An In atom (bonded to 5 O; 3.20 Å from the defect) at an O vacancy holding two H (charge +2; as one H on metal and a hydroxyl; the missing O was bonded to 1 In, 1 Ga and 1 Zn; nearest metals Zn at 1.9 Å, Ga at 2.0 Å, In at 2.5 Å, Ga at 2.7 Å and Ga at 3.1 Å) in amorphous InGaZnO4 (a-InGaZnO4) was studied in HSE06 on r2SCAN geometries (remark: such values missed their lab check, which had only other elements; a learned potential made the glass; the sign means little, as η is near 1), where its QCC C_Q for In-115 equals -197 MHz.